Computed values

| crystal | system | theory | remark | core-level O 1s binding-energy shift (relative to its element's mean in the defect-free film) [eV] |
|---|---|---|---|---|
| amorphous InGaZnO4 | O atom (neighbours Ga at 1.85 Å (which has 4 O), Zn at 1.87 Å (3 O), Zn at 1.95 Å (4 O); 3.82 Å from the defect) at an O vacancy holding one H (charge +1; as H on metal; the missing O was bonded to 2 In and 1 Zn; nearest metals In at 2.0 Å, In at 2.2 Å, Zn at 2.6 Å, Ga at 3.4 Å and Ga at 3.6 Å) | r2SCAN ΔSCF | not checked against measurements; a learned potential made the glass; includes a lasting rearrangement of the glass; without the cell's charged background, about 0.2 eV higher per unit of positive charge | 0.66 |